An H atom (of a hydroxyl; nearest O at 0.973 and 2.20 Å; its O has In at 2.12 Å (which has 5 O), Zn at 2.17 Å (5 O), In at 2.37 Å (6 O)) at interstitial H (charge +1; as a hydroxyl; nearest metals Ga at 2.6 Å, Zn at 2.7 Å, In at 2.7 Å, In at 3.0 Å and In at 3.0 Å) in amorphous InGaZnO4 (cooled at 270 K/ps) was studied in HSE06 on r2SCAN geometries (remark: such values missed their lab check, which had only other elements; a learned potential made the glass; includes a lasting rearrangement of the glass), where its quadrupolar coupling C_Q(²H) equals 0.274 MHz and its electric field gradient asymmetry parameter equals 0.02.